Computed values

| compound | symmetry | theory | remark | formation energy [eV per atom] | experiment |
|---|---|---|---|---|---|
| trigonal Sr2GeReO6 | P-3m1 | r2SCAN+rVV10 | not the ground state; doubtful: it includes the strain energy of another functional's geometry | -2.22 | - |
| Mn3Ge | Pm-3m | MACE-MPA-0 (machine-learned potential) | - | -0.10 | - |
| trigonal GST | - | r2SCAN+rVV10 | doubtful: it includes the strain energy of another functional's geometry | -0.07 | formation enthalpy -96.16 kJ/mol (layered tetradymite-like, 298 K, silver-saturated, extrapolated from 455-505 K, EMF of galvanic cells) |
| LiPtIn2 | Fm-3m | vdW-DF | - | -0.43 | - |
| spinel HgAl2S4 | - | MACE-MPA-0 (machine-learned potential) | - | -0.81 | - |
| rhombohedral Hg2PBr | R-3m | r2SCAN | - | -0.04 | - |
| rhombohedral ZrSi4C5 | R3m | PET-OMat-S (machine-learned potential) | - | -0.11 | - |
| cubic HfNiGe | F-43m | PET-OMat-S (machine-learned potential) | - | -0.74 | - |
| cubic Li2MgSn | Fm-3m | MS2 | - | -0.35 | - |
| tetragonal Sr2AlBiO6 | P4/mmm | PBE | - | -2.15 | - |
| MoGeSi | Pmc21 | PBEsol | - | -0.39 | - |
| orthorhombic Ge2CSe6 | C222 | PBE | - | 0.33 | - |